Simulation summary

Crystal & Method & Energy difference ΔE with respect to the Pmn21 phase [meV/atom] \\
\hline
CuAu-ordered AlGaN$_2$ & DFT-PBE & 9.46 \\